Task: estimate the r2SCAN+rVV10 result for a gain peak (mostly the O-C stretch of CH3 bonded to O) in the infrared difference spectrum (after less before, reacting groups only, field normal to the surface, 20 cm-1 line width) of the step O-HfCl3* + MeOH → O-HfCl2(OMe)* + HCl (earlier: HfCl4 binds at O-H and loses Cl as HCl) on α-cristobalite SiO2(101) with a single-silanol density of 4.9 nm⁻² (1.6 nm² surface cell) (remark: such values missed their lab check in r2SCAN+rVV10; the product may have lower forms).
Answer: harmonic wavenumber 1113 cm-1